compound & system & method & remark & result \\
\hline
bare siloxane-terminated α-quartz SiO₂(0001) & reaction H2O → OH* + H* (dissociative adsorption), computational cell spanning 1.44 nm^2 & HSE06-D3(BJ)//r2SCAN+rVV10 with a ωB97M-V cluster correction & r2SCAN+rVV10 missed its lab check on barriers; may be largely strain; the products lie above the transition state; the saddle covers only part of the step & ΔE‡ relative to the adsorbed reactants 1.66 eV; ΔE‡ relative to separated reactants 1.48 eV \\
otherwise H-saturated Ge(001)(2×1) & reaction Br* + H* → HBr(g) (recombinative desorption) at neighbouring atoms of two dimers in one row (Ge-Br and Ge-H), 2.56 nm² simulation cell & HSE06-D3(BJ)//r2SCAN+rVV10 with a ωB97M-V cluster correction & r2SCAN+rVV10 missed its lab check on barriers; no saddle was found & energy barrier 2.65 eV \\
otherwise H-saturated Si(001)(2×1) & reaction PH3(g) → PH2* + H* (dissociative adsorption) at neighbouring atoms of two dimers in one row (bare Si and bare Si), 2.36 nm² simulation cell & RPBE//r2SCAN+rVV10 & r2SCAN+rVV10 missed its lab check on barriers & activation energy with respect to the adsorbed reactant 0.07 eV; apparent activation energy (TS relative to the separated reactants) -0.54 eV; reverse reaction barrier 1.61 eV \\
(100) surface of Si₀.₅Ge₀.₅ in the 2×1 reconstruction with one H at each end of every dimer & etch step (*Ge)2(*SiH)GeH + O(g) → (*Ge)2(*SiH)Ge• + OH(g) (O• taking H), lateral cell size: 1.22 nm² & r2SCAN+rVV10 & this method missed its lab check on barriers; a spin crossing wasn't calculated; no saddle was found; one random arrangement of the alloy; semilocal DFT tends to lower or remove radicals' barriers & E_act (measured from the beginning of the reaction pathway) 0.00 eV \\
amorphous Si3N4 with 4.3 NH2 and 4.3 NH per nm² & reaction OctPO3H2 → C8H18O3P* + H* (by O-H scission, opening one of the surface's Si-N bonds; OctPO3H2 = octylphosphonic acid), 2.33 nm² cell & ωB97M-V//r2SCAN+rVV10 & r2SCAN+rVV10 missed its lab check on barriers; a higher saddle may lie on the way; its edge-sharing tetrahedra may be unusually reactive; one patch of a glass that a learned potential made; the slab has a lower form & energy barrier with respect to the adsorbed state 0.05 eV; apparent barrier (transition state vs. separated reactants) -1.76 eV; largest barrier from any local minimum along the path 0.22 eV \\